Q: What does GGA-PBE give for a sheet of VSnSe4 (remark: doubtful)?
A: The spin polarization near the Fermi level is 61.85 % and the largest atomic spin magnetic moment is 1.000 Bohr magnetons.

Q: What does r²SCAN give for VSn2S6 (P-3m1, No. 164) (at 3 GPa)?
A: The spin polarization near the Fermi level is 86.32 % and the largest atomic spin magnetic moment is 1.389 Bohr magnetons.

Q: What does GGA-PBEsol give for CaTiCd4Sb4 (P2/m, No. 10)?
A: The spin polarization near the Fermi level is 71.86 % and the largest atomic spin magnetic moment is 1.271 Bohr magnetons.

Q: What does GGA-PBE give for Fe2RuNi (P4/mmm, No. 123) (on the lattice of Fe2CoNi) (remark: doubtful)?
A: The spin polarization near the Fermi level is -33.95 %.

Task: estimate the GGA-PBE result for Sr3HfRuO7 (I4mm) (-0.8% biaxial strain in the (001) plane).
Answer: spin polarization near the Fermi level -37.89 %, largest atomic spin magnetic moment 1.376 Bohr magnetons, total energy per atom referenced to zero strain 1.451 meV/atom and average in-plane stress (σ_xx + σ_yy)/2 (tensile > 0) -2.111 GPa

Q: What does r²SCAN give for KCuVN2 (P-4m2, No. 115) (-0.5% biaxial strain in the (001) plane) (remark: doubtful)?
A: The spin polarization near the Fermi level is 94.10 % and the largest atomic spin magnetic moment is 1.105 Bohr magnetons.

Task: estimate the RPBE result for 3C-BaRuO3 (on the lattice of BaFeO3).
Answer: spin polarization near the Fermi level -2.10 %

Task: estimate the GGA-PBEsol result for VGe3 (Pm-3n) (+0.75% uniaxial strain along [111]) (remark: doubtful).
Answer: spin polarization near the Fermi level -39.97 %